Computed values

Re-segregated W(001)/TiN(001) coincidence interface, one solute atom per 0.80 nm², matched at 8:9 surface cells, rotated by 45°, TiN strained by -0.2% and -0.2% / PBEsol (remark: not checked against measurements; an idealized interface, with no sites tried inside the TiN) / minimum segregation energy over all sites, relative to a substitutional site in bulk W (negative if bound): -0.44 eV